Simulation summary

(0001)-oriented β-Si3N4 surface functionalized with chlorine at 6.0 atoms/nm² and NH at 6.0 groups/nm², reaction N-H* + RuO4 → N-RuO3(OH)*, 1.50 nm² slab cell, gas phase at 10 Pa; transition-state theory on HSE06-D3(BJ)//r²SCAN+rVV10 (remark: r2SCAN+rVV10 missed its lab check on sticking probabilities; the product can fall back, so it assumes a further step that takes 1 s; with estimated vibrations); log10 of the net rate per site in s⁻¹, ignoring competing reactions (150 °C) -47.8; log10 of the net rate per site in s⁻¹, ignoring competing reactions (250 °C) -41.0; log10 of the net rate per site in s⁻¹, ignoring competing reactions (350 °C) -36.3; log10 of the net rate per site in s⁻¹, ignoring competing reactions (450 °C) -32.9
Mo(110), with half a layer of O in threefold hollows (2×1), reaction [C4H9S]* + MoO2Cl2 → Cl* + [C4H9S]MoO2Cl at a full inhibitor layer of butanethiol (bound by BuSH → C4H9S* + ½ H2; 5.0 per nm²), 1.82 nm² cell, gas at 10 Pa; transition-state theory on r²SCAN+rVV10 (remark: not checked against measurements; from a constrained structure, not a true saddle; the top may be a constrained point on the way into the layer; with estimated vibrations); Arrhenius activation energy of the reaction from the adsorbed state (400 °C) 1.40 eV; log10 of the prefactor of the reaction from the adsorbed state in s⁻¹ (400 °C) 12.2; log10 of the rate constant of the reaction from the adsorbed state in s⁻¹ (400 °C) 1.7; log10 of the reverse rate constant in s⁻¹ (400 °C) 11.7; log10 of the reaction probability per collision (400 °C) -10.4
pristine (110) surface of NiAl, (cyclopentadienyl)tris(dimethylamido)hafnium adsorbed, cell footprint 0.92 nm²; RPBE//r²SCAN+rVV10 (remark: not checked against measurements; crowded by its periodic images); molecular adsorption energy (negative if bound) 1.38 eV
amorphous Ta2O5 with 4.7 OH per nm², carrying the product of O-H* + Mo(NtBu)2(NMe2)2 → O-Mo(NtBu)2(NMe2)* + HNMe2, reaction Mo(NtBu)2(NMe2)* + H2 → MoH(NtBu)2* + HNMe2, 1.27 nm² cell, gas at 10 Pa; transition-state theory on r²SCAN+rVV10 (remark: not checked against measurements; one patch of a glass that a learned potential made; the reference surface relaxed to a lower form; the slab has a lower form); log10 of the net rate per site in s⁻¹, ignoring competing reactions (150 °C) -10.7; log10 of the net rate per site in s⁻¹, ignoring competing reactions (250 °C) -8.2; log10 of the net rate per site in s⁻¹, ignoring competing reactions (350 °C) -6.5; log10 of the net rate per site in s⁻¹, ignoring competing reactions (450 °C) -5.3
(101) surface of α-cristobalite SiO2 with an areal chlorine density of 4.9 nm⁻², tetrakis(ethylmethylamido)hafnium adsorbed, cell footprint 1.63 nm²; rev-vdW-DF2//r²SCAN+rVV10 (remark: not checked against measurements); molecular adsorption energy (negative if bound) -0.64 eV
clean Ru(0001) surface versus an a-Al2O3 surface with 7.2 OH groups per nm², initial uptake of bis(2,4-dimethylpentadienyl)ruthenium with no inhibitor, partial pressure of the precursor: 10 Pa; transition-state theory on r²SCAN+rVV10 (no better than guessing on published processes) (remark: this method missed its lab check on sticking probabilities; first steps on ideal surfaces, not a film's selectivity; one patch of a glass that a learned potential made; the slab has a lower form; this approach missed its lab check on selectivity; uptake on Al2O3 may be too low; uptake on Ru(0001) may be too high); log10 of the uptake rate on Ru(0001) over that on Al2O3 (150 °C) 8.5; log10 of the uptake rate on Ru(0001) over that on Al2O3 (250 °C) 8.0; log10 of the uptake rate on Ru(0001) over that on Al2O3 (350 °C) 7.7
wurtzite-structure (B4) CoO(0001) with 5.7 bridging OH per nm², standing in for the native oxide of cobalt, reaction O-[C3H9Si]* + HfCl4 → O-HfCl3* + [C3H9Si]Cl at a full inhibitor layer of (dimethylamino)trimethylsilane (bound by SiMe3(NMe2) + H* → SiC3H9* + C2H7N; 2.8 per nm²), 1.40 nm² slab cell, gas phase at 10 Pa; transition-state theory on HSE06-D3(BJ)//r²SCAN+rVV10 (remark: not checked against measurements; other bonds change too; with estimated vibrations); log10 of the net rate per site in s⁻¹, ignoring competing reactions (150 °C) -9.6; log10 of the net rate per site in s⁻¹, ignoring competing reactions (250 °C) -8.3; log10 of the net rate per site in s⁻¹, ignoring competing reactions (350 °C) -7.3
amorphous HfO2 with 6.7 OH/nm², reaction O-H* + HfCp(OMe)3 → O-Hf(OMe)3* + CpH (HfCp(OMe)3 = (cyclopentadienyl)trimethoxohafnium) at a full inhibitor layer of butanethiol (bound by BuSH + OH* → C4H9S* + H2O; 3.3 per nm²), less one molecule per cell,, cell footprint 1.19 nm²; r²SCAN+rVV10 (remark: not checked against measurements; one patch of a glass that a learned potential made); transition-state energy (relative to the separated reactants) -0.17 eV; activation barrier (from the adsorbed state) 1.39 eV; shift of the transition-state energy by the inhibitor (inhibited less uninhibited surface, each at its best site) 1.49 eV; reaction energy (from the separated reactants to the adsorbed products) -0.87 eV; reaction energy (from the separated reactants to the separated products) -0.48 eV